Calculated properties

We ran r2SCAN+rVV10 on C₁₀H₄Cl₄N₂O₂ (C2/c) and found that its energy of formation is -0.19 eV/atom.